crystal & symmetry & method & result \\
\hline
CaB$_2$Se$_6$ & Cmce & r2SCAN+rVV10 & calculated hydrostatic deformation potential of the lowest direct gap (dE/d ln V) 2.16 eV; bulk modulus (K) 23.4 GPa \\
Rb2BaSnO4 & I-4 & hybrid DFT (HSE06) & calculated energy band gap 3.95 eV \\